{"compound": "diamond (C)", "system": "O_C-Be_C, charge +1, spin 1/2, about Cs symmetry, nucleus: C with 4 C at 1.53 to 1.55 Å, 4.02 Å from the atom with the most spin, mean of 2 alike", "method": "DD-PBE0 on HSE06 geometries", "¹³C isotropic hyperfine parameter a_iso [MHz]": 6.40, "dipolar ¹³C hyperfine coupling constant T (A∥ = a_iso + 2T) [MHz]": 3.58, "N↑ − N↓ in the atom's Voronoi cell [electrons]": 0.024}
{"compound": "4H-SiC", "system": "Ta_Si center, 4H polytype, charge 0, spin 1/2, on the quasi-cubic site of Si, about C1 symmetry, nucleus: C with 3 Si at 1.85 to 1.86 Å and 1 Ta at 2.08 Å, 2.08 Å from the atom with the most spin", "method": "DD-PBE0 on HSE06 geometries", "remark": "not fully relaxed", "¹³C isotropic hyperfine parameter a_iso [MHz]": -8.02, "dipolar ¹³C hyperfine coupling constant T (A∥ = a_iso + 2T) [MHz]": 2.31, "N↑ − N↓ in the atom's Voronoi cell [electrons]": 0.040}